Relaxed structures from a DFT study of an Al vacancy near the interface of Al2O3 on Al0.25Ga0.75N(0001)

They can include metastable forms and reference structures, such as a clean host or a free molecule. Learned potentials proposed many of the starting structures, and made any amorphous part.

A periodic cell (Al141Ga112H8N150O158, charge +1), relaxed in HSE06:
569
Lattice="11.037 11.47 0 -11.92 11.47 0 -0.3357 -0.4538 23.5157" pbc="T T T"
N -8.426 12.361 0.011
N 3.045 12.358 0.017
N 5.13 14.649 0.046
N -6.34 14.671 0.01
N 0.349 21.563 0.046
N 2.53 4.012 0.091
N -0.532 4.794 0.113
N -3.639 5.494 0.071
N 0.8 10.093 0.064
N 2.084 15.472 0.119
N -0.973 16.268 0.114
N -4.079 16.973 0.067
N 0.341 1.678 0.172
N 4.708 6.295 0.203
N -4.557 8.591 0.187
N 6.916 8.597 0.187
N -7.526 9.329 0.235
N -0.088 13.155 0.202
N -3.199 13.872 0.152
N 8.276 13.868 0.154
N 4.267 17.761 0.205
N 1.732 7.086 0.28
N -1.439 7.844 0.326
N 3.943 9.332 0.253
N -2.362 10.921 0.324
N 9.109 10.923 0.328
N -5.371 11.623 0.277
N 6.088 11.635 0.32
N 1.291 18.557 0.285
N -1.884 19.318 0.325
Al -6.719 12.938 0.625
Ga -9.747 13.656 0.635
Ga -1.012 3.008 0.743
Ga -8.915 10.621 0.688
Al 4.726 12.931 0.726
Ga 1.739 13.652 0.722
Ga -1.444 14.48 0.748
Ga -4.568 15.198 0.673
Ga 6.899 15.189 0.684
Ga -7.604 15.94 0.749
Ga 1.217 5.26 0.79
Ga -1.912 6.001 0.805
Ga -4.942 6.762 0.777
Al 3.483 7.579 0.844
Ga 0.352 8.357 0.85
Al -5.812 9.835 0.847
Ga 2.563 10.627 0.757
Ga -0.521 11.342 0.803
Ga 3.874 15.933 0.764
Ga 0.777 16.725 0.802
Ga -2.351 17.473 0.802
Ga -5.385 18.239 0.776
Al 3.045 19.044 0.841
Ga -0.093 19.823 0.846
Ga -0.972 22.81 0.797
Ga -2.811 9.094 0.894
Ga 8.659 9.095 0.896
Al 5.659 9.839 0.86
Al -3.631 12.188 0.871
Al 7.833 12.19 0.879
N -6.47 12.949 2.55
N 1.937 2.36 2.584
N -9.005 10.408 2.628
N -0.987 2.976 2.703
N 4.309 4.496 2.72
N -4.961 6.797 2.736
N 6.516 6.801 2.735
N 3.392 7.565 2.733
N -5.819 9.888 2.743
N 5.652 9.892 2.748
N 2.547 10.671 2.72
N -0.528 11.374 2.748
N 4.721 12.864 2.674
N 1.706 13.641 2.7
N -1.407 14.443 2.704
N -4.514 15.209 2.681
N 6.944 15.199 2.687
N 3.866 15.958 2.726
N 2.957 19.02 2.734
N 1.226 5.321 2.752
N -1.874 6.015 2.762
N 0.386 8.315 2.793
N -2.756 9.091 2.814
N 8.715 9.089 2.815
N 10.93 11.369 2.75
N -3.662 12.15 2.754
N 7.789 12.154 2.76
N 0.792 16.774 2.758
N -2.312 17.483 2.76
N -0.066 19.768 2.793
Ga 4.748 6.299 3.35
Ga 3.861 9.372 3.346
Al 6.049 11.654 3.337
Al 2.994 12.403 3.335
Ga -3.183 13.949 3.348
Ga -6.271 14.72 3.332
Ga 5.186 14.661 3.318
Ga 2.101 15.445 3.343
Ga 0.294 1.682 3.378
Ga 2.553 4.035 3.361
Ga -0.539 4.753 3.378
Ga -3.652 5.501 3.356
Al 1.674 7.061 3.372
Ga -1.413 7.806 3.381
Ga -4.518 8.566 3.404
Ga 6.942 8.582 3.405
Ga -7.571 9.328 3.372
Ga 0.808 10.12 3.397
Ga -2.3 10.883 3.391
Ga 9.137 10.886 3.394
Al -5.365 11.612 3.358
Ga -0.079 13.17 3.352
Ga 8.268 13.948 3.353
Ga -0.974 16.218 3.378
Ga -4.088 16.985 3.355
Ga 4.312 17.739 3.352
Al 1.234 18.511 3.374
Ga -1.87 19.27 3.382
Ga 0.296 21.569 3.425
N -5.398 11.641 5.243
N 6.075 11.648 5.239
N 0.298 1.718 5.321
N -2.705 2.475 5.312
N 2.539 3.981 5.3
N -0.555 4.705 5.339
N -3.671 5.543 5.311
N -6.686 6.31 5.31
N 4.788 6.312 5.309
N 1.661 7.038 5.272
N -1.447 7.837 5.332
N -7.64 9.379 5.307
N 3.835 9.387 5.298
N 0.822 10.128 5.342
N -2.306 10.837 5.344
N 9.167 10.838 5.347
N 2.958 12.367 5.254
N -0.133 13.192 5.311
N -3.142 13.945 5.31
N -6.28 14.69 5.278
N 5.198 14.682 5.278
N 2.098 15.446 5.297
N -0.998 16.177 5.339
N -4.114 17.015 5.309
N 1.219 18.505 5.275
N -1.894 19.305 5.334
N -4.495 8.562 5.356
N 6.982 8.562 5.356
N -10.669 10.121 5.354
N -8.527 12.361 5.588
Ga -4.073 3.734 5.918
Ga 4.315 4.512 5.904
Ga -1.88 6.027 5.922
Al -4.951 6.803 5.912
Al 6.525 6.807 5.91
Ga -8.052 7.562 5.923
Ga 3.425 7.585 5.916
Ga 0.343 8.331 5.937
Al -2.745 9.084 5.932
Al 8.726 9.084 5.934
Ga -5.846 9.861 5.931
Ga 5.626 9.869 5.914
Al 2.548 10.633 5.924
Ga -3.622 12.15 5.93
Ga 7.835 12.15 5.928
Ga -6.692 12.915 5.92
Ga 4.729 12.898 5.9
Ga 1.651 13.661 5.945
Al -1.418 14.428 5.946
Ga -4.499 15.209 5.92
Ga 3.874 15.97 5.892
Ga -2.32 17.493 5.924
Ga -0.109 19.779 5.946
Ga -0.104 -0.085 5.984
Ga 2.041 2.239 5.987
Al -0.993 2.964 5.953
Ga 1.211 5.267 5.955
Al -8.953 10.554 5.973
Ga -0.53 11.39 5.963
Ga 0.777 16.718 5.951
N 4.266 4.495 7.838
N -4.947 6.807 7.798
N 6.53 6.806 7.797
N -2.727 9.099 7.827
N 8.75 9.099 7.829
N 2.565 10.608 7.824
N 3.826 15.965 7.832
N -0.061 -0.051 7.932
N -0.984 2.905 7.86
N -4.044 3.701 7.869
N 1.249 5.229 7.927
N -1.862 6.012 7.862
N -8.048 7.619 7.871
N 3.43 7.623 7.867
N 0.346 8.317 7.885
N -5.896 9.875 7.87
N 5.583 9.877 7.861
N -8.92 10.589 7.857
N -0.5 11.42 7.92
N -3.637 12.175 7.884
N 7.84 12.176 7.885
N -6.755 12.917 7.867
N 4.716 12.916 7.851
N 1.614 13.698 7.922
N -1.424 14.375 7.856
N -4.486 15.17 7.869
N 0.807 16.696 7.926
N -2.305 17.48 7.864
N -0.098 19.782 7.89
N 2.043 2.238 7.951
Ga -6.72 6.294 8.419
Ga 4.756 6.303 8.419
Ga -4.515 8.615 8.444
Ga 6.957 8.619 8.44
Ga 5.183 14.704 8.44
Al -2.736 2.45 8.463
Al 2.569 3.981 8.497
Ga -0.575 4.72 8.51
Ga -3.639 5.523 8.469
Ga 1.677 7.058 8.51
Ga -1.421 7.793 8.507
Al -7.618 9.367 8.489
Al 3.855 9.38 8.469
Ga 0.809 10.096 8.537
Ga -2.282 10.885 8.503
Ga 9.185 10.885 8.508
Ga -5.414 11.658 8.516
Ga 6.055 11.663 8.503
Ga -8.53 12.391 8.518
Ga 2.952 12.392 8.51
Al -0.112 13.16 8.543
Al -3.171 13.92 8.462
Ga -6.292 14.713 8.452
Al 2.129 15.439 8.48
Ga -1.015 16.187 8.506
Ga -4.081 16.995 8.471
Ga 1.235 18.519 8.513
Ga -1.869 19.26 8.511
Al 0.316 1.69 8.564
Ga -10.685 10.087 8.559
N -2.703 2.471 10.344
N -6.709 6.278 10.336
N 4.769 6.279 10.336
N -3.144 13.941 10.343
N 2.652 3.984 10.4
N -3.668 5.537 10.416
N -4.539 8.698 10.376
N 6.937 8.699 10.372
N -7.623 9.411 10.377
N 3.853 9.415 10.364
N -2.263 10.884 10.448
N -6.317 14.742 10.382
N 5.161 14.741 10.375
N 2.21 15.45 10.39
N -4.11 17.007 10.417
N 0.3 1.682 10.506
N -0.603 4.699 10.478
N 1.694 7.03 10.481
N -1.416 7.76 10.452
N -10.632 10.042 10.514
N 0.85 10.044 10.501
N 9.213 10.883 10.452
N -5.459 11.676 10.47
N 6.019 11.677 10.463
N -8.554 12.362 10.483
N 2.925 12.363 10.478
N -0.139 13.153 10.494
N -1.045 16.169 10.476
N 1.252 18.498 10.484
N -1.86 19.229 10.455
Ga -4.075 3.717 10.918
Ga 1.232 5.204 10.897
Ga -4.514 15.187 10.922
Ga 0.792 16.668 10.893
Al -1.025 2.935 11.05
Al 4.384 4.564 10.994
Ga -4.974 6.865 10.963
Ga 6.503 6.868 10.962
Ga -7.983 7.593 10.979
Ga 3.495 7.6 10.973
Ga -2.729 9.107 11.003
Ga 8.745 9.107 11.004
Al -5.882 9.906 10.996
Al 5.592 9.909 10.988
Ga -6.797 12.984 11.034
Ga 4.681 12.984 11.027
Al -1.462 14.403 11.043
Al 3.941 16.03 10.988
Ga 2.082 2.232 11.075
Ga 0.34 8.257 11.147
Al -8.926 10.6 11.117
Al 2.553 10.602 11.11
Ga -3.635 12.159 11.061
Ga 7.837 12.16 11.06
Ga 1.643 13.7 11.066
Ga -1.941 6.012 11.174
Ga -11.984 11.286 11.196
Ga -0.499 11.287 11.184
Ga -2.383 17.48 11.174
Ga -0.104 19.721 11.153
H -3.599 12.186 12.6
H 7.878 12.188 12.599
O 1.156 4.992 12.723
O -4.871 7.35 12.725
O 6.607 7.351 12.724
O -6.143 9.908 12.733
O 5.333 9.909 12.727
O 6.895 14.837 12.749
O 0.714 16.46 12.722
O -7.595 7.478 12.777
O 3.883 7.481 12.773
O -2.402 8.959 12.823
O -7.183 13.493 12.848
O 4.297 13.492 12.844
O -4.584 14.835 12.752
O -7.179 16.233 12.756
O 4.298 16.231 12.752
O -2.844 20.429 12.824
O -1.075 2.98 12.872
O -8.886 10.787 12.91
O 2.592 10.787 12.905
O -1.514 14.447 12.868
O 1.877 2.43 12.993
O -2.471 6.112 13.007
O 0.239 7.874 13.047
O -0.238 10.728 12.989
O 1.437 13.898 12.988
O -2.914 17.582 13.006
O -0.682 22.198 12.997
O -0.202 19.342 13.05
Al -3.313 7.648 13.56
Al -6.227 14.852 13.631
Al 5.252 14.852 13.627
Al -3.756 19.118 13.559
Al 0.509 3.567 13.671
Al -6.149 8.293 13.697
Al 5.328 8.297 13.694
Al 0.071 15.03 13.667
Al -2.724 2.849 13.753
Al 3.999 6.043 13.799
Al 0.839 6.373 13.789
Al -7.311 10.734 13.837
Al 4.166 10.737 13.833
Al -3.161 14.319 13.751
Al 3.559 17.507 13.801
Al 0.398 17.84 13.789
Al -0.896 9.195 13.946
Al -8.594 13.63 13.987
Al 2.886 13.63 13.983
Al -1.34 20.661 13.951
Al -10.335 11.15 14.194
Al 1.144 11.152 14.189
O -0.363 5.354 14.598
O 2.415 6.17 14.649
O -3.221 12.749 14.624
O 8.257 12.748 14.624
O -0.805 16.826 14.599
O 1.974 17.637 14.65
Al -2.144 5.705 14.796
O -4.504 8.561 14.754
O 6.974 8.563 14.753
O -6.367 11.869 14.815
O 5.11 11.87 14.814
O -7.764 14.994 14.847
O 3.715 14.995 14.845
Al -2.585 17.175 14.793
O -6.367 6.779 14.915
O 5.111 6.782 14.914
O -7.23 9.305 14.867
O 4.249 9.308 14.864
O -1.88 7.6 14.989
O -8.81 12.152 14.994
O 2.667 12.152 14.989
O -2.319 19.071 14.987
O 0.45 0.796 15.074
O -2.45 3.955 15.053
O 0.751 9.646 15.122
O -1.992 10.194 15.115
O 9.485 10.194 15.118
O 0.007 12.268 15.069
O -5.22 14.38 15.085
O 6.261 14.38 15.08
O -2.891 15.426 15.051
O 0.311 21.113 15.124
Al -1.745 11.916 15.262
Al 9.734 11.916 15.263
O 0.845 3.351 15.403
Al -4.866 12.553 15.434
Al 6.611 12.552 15.433
O 0.403 14.821 15.401
O -3.951 5.851 15.534
O -4.392 17.324 15.531
Al -3.461 9.54 15.838
Al 8.014 9.543 15.839
Al -4.96 7.239 16.008
Al 6.517 7.241 16.006
Al -3.972 4.137 16.182
Al -4.413 15.61 16.18
Al -0.117 4.741 16.33
Al -0.558 16.211 16.328
Al 2.361 6.347 16.419
O -4.196 11.009 16.404
O 7.278 11.01 16.406
Al -7.395 12.22 16.352
Al 4.081 12.221 16.351
Al 1.92 17.813 16.42
Al 0.553 1.932 16.559
Al -7.444 9.023 16.554
Al 4.033 9.029 16.553
Al 0.113 13.401 16.558
Al -7.562 15.326 16.588
Al 3.916 15.325 16.588
O -8.958 8.095 16.734
O 2.519 8.098 16.73
O -1.162 1.286 16.783
O -1.727 5.689 16.819
Al 0.992 9.106 16.77
O -1.603 12.755 16.782
O -2.169 17.162 16.822
Al 0.551 20.572 16.771
O 0.746 6.141 16.867
Al -1.831 7.469 16.909
O 0.305 17.61 16.869
Al -2.271 18.942 16.904
O -3.487 8.174 16.98
O -5.761 12.8 17.034
O 5.716 12.804 17.031
O -3.927 19.644 16.978
O -8.097 13.731 17.134
O 3.379 13.73 17.132
O -6.164 7.944 17.223
O 5.315 7.95 17.22
O -5.986 15.887 17.228
O 5.493 15.882 17.23
O 3.269 5.107 17.29
O -0.669 8.773 17.301
O -7.522 10.656 17.297
O 3.954 10.66 17.296
O 2.832 16.579 17.291
O -1.109 20.243 17.301
O -0.2 3.414 17.557
O -0.645 14.884 17.555
O -2.984 3.704 17.668
O -3.426 15.174 17.667
Al -4.748 11.752 17.927
Al 6.724 11.755 17.927
Al -1.867 2.384 17.954
O -10.403 12.803 18.006
O 1.072 12.803 18.003
Al -2.306 13.856 17.952
O -9.91 9.803 18.359
O 1.564 9.804 18.36
Al -2.399 5.244 18.559
O -3.429 12.573 18.648
O 8.046 12.574 18.648
Al -2.837 16.715 18.555
Al -8.664 13.703 18.805
Al 2.814 13.702 18.806
O -1.753 7.109 18.862
Al -6.41 7.579 18.943
Al 5.065 7.591 18.94
O -2.191 18.591 18.865
Al -1.194 9.214 18.972
Al -6.031 16.026 19.045
Al 5.446 16.012 19.048
Al -1.649 20.671 18.973
O -5.572 10.701 19.084
O 5.899 10.709 19.086
Al -10.407 11.38 19.093
Al 1.082 11.385 19.101
O 2.106 3.592 19.232
Al 2.928 5.226 19.235
O -2.791 10.018 19.221
O 8.679 10.018 19.222
Al -7.389 10.565 19.201
Al 4.08 10.571 19.21
O -0.632 10.927 19.182
O 1.662 15.063 19.22
Al 2.484 16.689 19.243
O -1.079 22.388 19.179
Al 0.272 3.362 19.337
O 4.649 5.927 19.294
O -7.735 8.729 19.27
O 3.738 8.734 19.264
Al -0.166 14.834 19.337
O 4.207 17.388 19.303
O 1.681 6.564 19.354
O 1.241 18.034 19.358
O -0.924 2.059 19.481
O -0.841 4.839 19.506
Al 1.941 8.367 19.524
O -8.518 11.994 19.473
O 2.952 11.995 19.471
O -1.368 13.536 19.484
O -7.137 14.672 19.526
O 4.34 14.664 19.53
O -1.28 16.314 19.503
Al 1.502 19.835 19.52
O -3.954 5.116 19.576
Al -2.074 11.864 19.565
Al 9.4 11.859 19.563
O -4.391 16.595 19.57
Al -0.186 6.574 19.692
Al -4.367 9.6 19.722
Al 7.101 9.609 19.728
Al -0.626 18.044 19.693
O -4.986 8.011 19.809
O 6.486 8.019 19.811
O 0.115 8.429 19.955
O -0.324 19.903 19.957
O -10.339 11.123 21.01
O 1.139 11.122 21.019
O 0.537 3.524 21.218
O 3.046 5.049 21.165
O -7.494 10.529 21.185
O 3.977 10.531 21.191
O -5.212 13.476 21.218
O 6.261 13.467 21.226
O 0.099 14.998 21.22
O 2.598 16.509 21.175
O -9.434 8.59 21.341
O 2.042 8.585 21.345
O -2.637 11.997 21.291
O 8.843 11.997 21.292
O -8.519 13.67 21.424
O 2.958 13.671 21.431
Al -6.696 14.34 21.394
Al 4.773 14.323 21.411
O 5.345 16.143 21.427
O -6.131 16.161 21.414
O -2.554 3.762 21.479
Al -3.897 5.04 21.511
O -0.667 6.287 21.458
O -4.246 9.669 21.495
O 7.222 9.678 21.499
Al -8.736 11.844 21.498
Al 2.736 11.845 21.546
O -2.994 15.24 21.477
Al -4.335 16.52 21.505
O -1.111 17.761 21.459
O -3.464 6.836 21.608
O -6.655 7.549 21.596
O 4.816 7.562 21.602
O -1.458 9.193 21.626
Al 0.471 9.517 21.627
O -3.912 18.316 21.606
O -1.909 20.666 21.62
Al 0.02 20.982 21.607
Al 2.237 3.565 21.715
Al -0.897 4.465 21.703
Al 1.793 15.024 21.747
Al -1.335 15.937 21.707
Al 4.465 5.819 21.848
Al -4.855 7.985 21.752
Al 6.615 7.995 21.754
Al -3.594 13.51 21.766
Al 7.878 13.505 21.771
Al -7.805 8.913 21.878
Al 3.662 8.925 21.9
Al 4.023 17.276 21.851
Al -1.854 7.456 22.014
Al -2.733 10.391 22.018
Al 8.736 10.393 22.021
Al -2.302 18.93 22.012
H -0.04 1.192 22.67
H -0.428 12.68 22.698
H 1.367 6.661 22.777
H -5.642 11.111 22.772
H 5.778 11.161 22.812
H 0.925 18.125 22.782
